Formula; Space group; System; Method; Remark; Result
amorphous In-Ga-O with In:Ga = 2:1; -; "Ga atom (bonded to 4 O; 3.95 Å from the defect) at interstitial H (charge -1; as a hydroxyl; nearest metals Ga at 2.4 Å, In at 2.7 Å, In at 2.8 Å, In at 2.8 Å and In at 3.2 Å)"; r2SCAN; "not checked against measurements; a learned potential made the glass; it may ionize in a larger cell; metals trap two of the electrons, and in HSE06 such forms are almost never as stable as charge +1; without the cell's charged background, about 0.2 eV higher per unit of positive charge; with the core hole its sign may differ"; "initial-state Ga 1s core-level binding energy shift relative to the Ga average in the defect-free film -0.21 eV; initial-state gallium 1s core-electron binding energy minus that of the same atom without the defect 0.07 eV"
4H-SiC; P63mc; interstitial O, 4H polytype, charge +1, spin 1/2, about Cs symmetry, nucleus: Si with 1 O at 1.76 Å and 3 C at 1.83 to 1.86 Å, 2.55 Å from the atom with the most spin, mean of 2 alike; HSE06; -; "Voronoi atomic spin population ρ 0.008 electrons; Ns↑ − Ns↓ in the atom's PAW sphere 0.003 electrons; p-orbital spin population in the atom's PAW sphere 0.002 electrons; Nd↑ − Nd↓ in the atom's PAW sphere 0.004 electrons"
a-In–Ga–Zn–O with cation ratio In:Ga:Zn = 2:3:1; -; "In atom (bonded to 6 O; 3.54 Å from the defect) at an O vacancy (charge +2; the missing O was bonded to 2 In, 1 Ga and 1 Zn; nearest metals Ga at 1.7 Å, Zn at 2.1 Å, In at 2.4 Å, In at 2.5 Å and In at 3.5 Å)"; HSE06 on r2SCAN geometries; "such values missed their lab check, which had only other elements; a learned potential made the glass; includes a lasting rearrangement of the glass"; ¹¹⁵In quadrupolar coupling constant C_Q -124 MHz
amorphous InGaZnO4; -; "O atom (neighbours Ga at 1.90 Å (which has 4 O), In at 2.12 Å (5 O), In at 2.30 Å (5 O), In at 2.59 Å (6 O); 3.93 Å from the defect) at an O vacancy (charge +2; the missing O was bonded to 1 In, 1 Ga and 1 Zn; nearest metals In at 2.2 Å, Ga at 2.4 Å, Zn at 2.7 Å, Zn at 2.8 Å and In at 3.2 Å)"; LAK with a full core hole on r2SCAN geometries; "such values missed their lab check; a learned potential made the glass"; "chemical shift of the O K absorption edge onset vs. the same atom with the defect absent 0.26 eV; centre-of-gravity shift of the O K-edge absorption spectrum with respect to the same atom in the defect-free cell -0.58 eV"
the product complex of the gas-phase ligand exchange MoOF4 + AlI3 → MoOF3I + AlFI2; -; singlet; PBE0-D3(BJ)//ωB97X-D3(BJ) (ωB97X-V for some structures); not checked against measurements; ΔH(298 K) relative to separated reactants -123.4 kJ mol⁻¹
monoclinic (P21/c) Hf0.5Zr0.5O2 with Al on 6.25% of the cation sites, Ce on 3.12% of the cation sites and compensating vacancies on 1.56% of the O sites; -; stress-free, one quasi-random Zr15Hf14Al2CeO63 cell; r2SCAN+rVV10; not checked against measurements; one third of the trace of the optical dielectric tensor 4.72
(101) face of alpha-cristobalite SiO2 with 2.4 O-bound trimethylsilyl groups and 2.4 OH groups per square nanometre; -; "C atom (in C2H4O2; bonded to 3 H and C) of reacted acetic acid (turned into C3H7O2 (with CH3 from the slab, on Si)), coverage 0.61 per nm²"; r2SCAN+rVV10; "one of several forms of this termination; other products may be lower"; "r(C-H) 1.09 Å; bonded C–C distance 1.52 Å; height z (z = 0 at the top heavy atom of the adsorbate-free surface) 0.0 Å"
2H-WS2; P6_3/mmc; Pd interstitial defect, with the pure elements as reservoirs; r2SCAN+rVV10 with HSE06 band edges; "a lower state may be missing; not checked against measurements"; "energy of defect formation with the Fermi level at the gap centre 1.43 eV; q minimizing the formation energy E_f(q) at EF = Eg/2 above the VBM 0.00 e"
gas-phase oxidative addition CoCp(CO) + CH4 → CoH(CH3)Cp(CO); -; -; transition-state theory with Eckart tunneling on PW6B95-D3(BJ)//ωB97X-D3(BJ); "the same calculation in ωB97M-V missed its lab check on rates; needs a change of spin, so may be far slower; may be far slower at low pressure"; "decadic logarithm of the infinite-pressure rate coefficient in cm³ s⁻¹ molecule⁻¹ for the singlet route at 100 °C -27.9; decadic logarithm of the infinite-pressure rate coefficient in cm³ s⁻¹ molecule⁻¹ for the singlet route at 200 °C -24.9; decadic logarithm of the infinite-pressure rate coefficient in cm³ s⁻¹ molecule⁻¹ for the singlet route at 300 °C -22.9; decadic logarithm of the infinite-pressure rate coefficient in cm³ s⁻¹ molecule⁻¹ for the singlet route at 400 °C -21.5"
SiH3SiH2SiH2* on Si-terminated TiSi(210) (cell axes b < c < a); -; -; rev-vdW-DF2; an adsorbate has partly split; "q_ads (Bader) -0.89 e; ΔΦ (after minus before adsorption) at one adsorbate per 0.97 nm² 0.17 eV; highest harmonic vibrational frequency of the adsorbate 2084 cm^-1"
C; Fd-3m; substitutional Na, neutral, 3 unpaired electrons; HSE06 (partly with r2SCAN force constants) + T-matrix and Boltzmann transport; "the same calculation in r2SCAN missed its lab check; leaves out scattering by the defect's spin or reorientation; from a small supercell, whose images affect the defect strongly; rough, as an atom is too loosely held to be harmonic"; "κL at room temperature with 1 × 10¹⁷ defects/cm³ 2580 W m⁻¹ K⁻¹; 300 K lattice thermal conductivity at a defect density of 1E18 cm-3 2440 W m⁻¹ K⁻¹; 300 K lattice thermal conductivity at a defect density of 1E19 cm-3 1750 W m⁻¹ K⁻¹; kph (300 K, defect conc. 1e20 cm⁻³) 595 W m⁻¹ K⁻¹"
rearranged bare β-Ga2O3(010) after HCl adsorption to a coverage of 2.9 nm⁻²; -; reaction HCl(g) → HCl(surface, split or whole), 1.37 nm² cell; r2SCAN+rVV10; not checked against measurements; "mean energy of reaction for building up this coverage from zero -2.45 eV; average reaction energy from 0.7 per nm² to this coverage -2.46 eV"
initially bare Cu(100), after adsorbing 3.9 Br per nm²; -; 1.01 nm² cell; r2SCAN+rVV10; from a provisional projection; "arithmetic mean of the Br-Cu ICOHP over added Br atoms bonded to 4 Cu -0.92 eV; mean Br-Cu bond order (ICOBI) for added Br bonded to 4 Cu 0.14"
layered hexagonal (held flat) Al0.83Sc0.17N with In on 8.33% of the cation sites; -; stress-free, one quasi-random Al36Sc8In4N48 cell; r2SCAN; not checked against measurements; relative energy with respect to the wurtzite phase 193.6 meV per formula unit
gas-phase ion-pair formation e⁻ + In(OMe)3 → In(OMe)2⁻ + OCH3⁺ (rearranged) + e⁻; -; -; ωB97M-V//ωB97X-D3(BJ); not checked against measurements; minimum energy thermochemically required for the reaction at 0 K 7.38 eV
a 4-atom Sb cluster on Ru(0001); -; lowest form found, unreacted with the surface; RPBE; "the same calculation in r2SCAN+rVV10 missed its lab check; a larger cell may hold a lower, longer shape"; "energy per atom to break the cluster up completely into isolated adatoms on the surface 0.01 eV; energy cost of splitting off one atom as an isolated adatom -0.08 eV; binding energy per atom relative to free atoms (positive = bound) 3.93 eV; dissociation energy into adsorbed 2-atom and 2-atom clusters -0.07 eV"
a shorted capacitor of wurtzite Al0.67Sc0.33N (0001) between Mo(110) electrodes; -; 8 cation planes thick, ordered alloy with zigzag chains of the rarer cation, bcc Mo strained to fit the film, abrupt single-domain model, with 2/3 N added for each outermost cation at its top interface, polarized toward the top interface; PBEsol on r2SCAN+rVV10 geometries; not checked against measurements; internal electric field along the film normal (positive along the polarization) 3.0 MV/cm
added K atom in a-InGaZnO4; -; charge +1, mean over cells; RPA on r2SCAN's orbitals; "not checked against measurements; a learned potential made the glass; a lower path may be missing; from 1 of 3 cells"; correction to the r2SCAN barrier for migrating 10 Å from the lowest-energy site 0.15 eV
gaseous WOBr3; -; name: tribromooxotungsten; ωB97X-D3(BJ); -; "zero-point vibrational energy 0.155 eV; minimum harmonic frequency ω_min 41 cm^-1; maximum harmonic vibrational wavenumber 1088 cm^-1"
isolated neutral Rb–Rb diatomic system; -; lowest electronic state found, spin-unrestricted; scalar-relativistic r2SCAN; -; ⟨S²⟩ value at R = 3.5 Å 0.00
a-In–Ga–Zn–O with cation ratio In:Ga:Zn = 1:4:1; -; "Ga atom (with a share of the trapped electrons; neighbours O at 1.91, 1.94, 2.10 and 2.25 Å; nearest metal Ga at 2.96 Å; 1.5 Å from the defect) at an O vacancy (charge 0; the missing O was bonded to 3 Ga; nearest metals Ga at 1.5 Å, Ga at 1.7 Å, Ga at 2.3 Å, Ga at 3.1 Å and Zn at 3.1 Å)"; HSE06 on r2SCAN geometries; "such values missed their lab check; a learned potential made the glass"; "⁷¹Ga quadrupolar coupling constant C_Q -23.1 MHz; EFG asymmetry parameter η 0.39"
polar orthorhombic (Pca21) Hf0.5Zr0.5O2 with Ca on 3.12% of the cation sites and compensating vacancies on 1.56% of the O sites; -; (111) film at +3% biaxial strain, one quasi-random Zr16Hf15CaO63 cell, uniform polarization reversal with oxygen crossing the cation planes, through Pbcm; r2SCAN+rVV10; -; "mean displacement of the anion sublattice relative to the cation sublattice 0.805 Å; path-averaged effective charge of an anion -2.02 e"
Rh(111) whose terrace holds 1.0 Cl atoms per nm²; -; etch step *Rh + *Cl → RhCl(g) (the Rh is an adatom, and takes Cl from the terrace), 0.99 nm² cell; RPBE//r2SCAN+rVV10; "not checked against measurements; its electronic state is in doubt; r2SCAN+rVV10's magnetism here may be an artefact"; "kinetic barrier 0.20 eV; reverse barrier from the adsorbed products 0.30 eV"
the aqueous reaction HF + SiHF2(GeH3) → SiHF3 + GeH4; -; undissociated molecules at 1 mol/L in pure water, no explicit solvent; PBE0-D3(BJ)/SMD//B3LYP-D4; "checked against only a few measurements; the continuum hydrates HF too weakly"; free-energy change ΔG from reactants to products at 25 °C -122.1 kJ mol⁻¹
an adlayer of Cp on Mo(321); -; 1.11 nm² cell; RPBE//rev-vdW-DF2; "not checked against measurements; a forced packing, past saturation"; "E_f per adsorbate at 4.5 nm⁻² (average, referenced to CH4(g) and H2(g)) 6.45 eV; E_f per adsorbate at 5.4 nm⁻² (average, referenced to CH4(g) and H2(g)) 7.02 eV"
the intermediate in the aqueous cleavage of the Ge-H bond of GeH(GeH3)2-H (a cluster model of germanium) by OH⁻; -; "4 further explicit waters, etchant at 1 mol/L, direct path with no adduct; at this point: with the bond broken and a new group on the center"; ωB97M-V/SMD//B3LYP-D4; -; "intrinsic atomic orbital (IAO) charge on the Ge center 0.57 e; IAO charge on the leaving H -0.54 e; Wiberg bond order (WBO) of the new germanium–oxygen bond 0.75"
CoSi2; Fm-3m; free-standing 1.24 nm thick (100) film, 9 atomic layers, both faces Si-terminated, with 7.1 F atoms/nm² adsorbed in an ordered layer on the top face, 300 K, current along [011]; RPBE on rescaled r2SCAN geometries; not checked against measurements; "ballistic conductance per unit width at E − EF = -0.2 eV 12.7 G₀/nm; ballistic conductance per unit width at E − EF = -0.1 eV 12.4 G₀/nm; ballistic conductance per unit width at E − EF = +0.1 eV 11.8 G₀/nm; ballistic conductance per unit width at E − EF = +0.2 eV 10.5 G₀/nm"
Σ19 (32-50)[0001] symmetric tilt grain boundary in hcp Zr; -; -; RPBE; "the same calculation in r2SCAN missed its lab check; a lower structure may exist; may depend on the cell's size"; GBE (grain boundary energy) 0.470 J/m2
transfer of one H atom from adsorbed cyclo[CH(SiH)CHCHCHCH] to the surface, giving cyclo[CH(Si)CHCHCHCH]*, on the silicon-terminated (111) facet of NiSi2; -; -; harmonic transition-state theory on RPBE//rev-vdW-DF2; -; "log10 kf(200 °C) in s⁻¹ 6.1; log10 kf(300 °C) in s⁻¹ 7.4; log10 kf(400 °C) in s⁻¹ 8.2; base-10 logarithm of the per-site reverse rate constant in s⁻¹ at 300 °C and unit coverages 8.3"
dissociation of adsorbed CH2CHCH into adsorbed CH2CCH and H on the Al/Rh-terminated RhAl(110) surface; -; -; harmonic transition-state theory on RPBE//rev-vdW-DF2; -; "log10 kf(200 °C) in s⁻¹ 4.4; log10 kf(300 °C) in s⁻¹ 5.9; log10 kf(400 °C) in s⁻¹ 7.0; base-10 logarithm of the per-site reverse rate constant in s⁻¹ at 300 °C and unit coverages 1.6"
gas-phase dissociative electron attachment e⁻ + Zn(iPr)2 → Zn(iPr)⁻ + iPr; -; -; r2SCAN-D4//ωB97X-D3(BJ); not checked against measurements; minimum energy thermochemically required for the reaction at 0 K 1.55 eV
SiCl2OH* → SiClOH* + Cl* on the Si-terminated (10-11) surface of hexagonal MoSi2; -; -; rev-vdW-DF2; -; "r(Si···Cl) of the scissile bond in the transition structure 2.80 Å; absolute value of the transition-state imaginary frequency, frozen slab 94 cm^-1; Bader charge on the adsorbate in the transition state (net) -0.79 e; zero-point vibrational energy correction to the forward reaction barrier -0.03 eV"